Nd3ReO7 (Cmcm) / r²SCAN (remark: 4f levels left out; 4f moments left out) / band gap pressure coefficient: -0.7 meV/GPa / calculated bandgap volume deformation potential α<sub>V</sub>: 0.10 eV / calculated direct-gap volume deformation potential a<sub>V</sub>: -0.04 eV / logarithmic volume derivative of the magnetic moment: 0.27 / modulus of hydrostatic compression: 139 GPa